First-principles data

Task: estimate the DFT (r2SCAN) result for the Nb₃Os₂Ir₃(102) surface in P4₂/n, no. 86.
Answer: surface energy 2.6 J/m2

Task: estimate the DFT (r2SCAN) result for LiSiB6 in Cmce.
Answer: magnetic moment 0.0 μB/atom